First-principles data

crystal & space group & case & theory & computed largest eigenvalue gap in the neighborhood of the Fermi level [eV] & computed HOMO-LUMO gap [eV] \\
\hline
monoclinic ordered In$_{0.6}$Al$_{0.4}$As$_{0.2}$Sb$_{0.8}$ & C2 & Si$_{Sb}$ defect (site 3 of 4), 1 of 12 replaced & PBEsol & 0.258 & 0.000 \\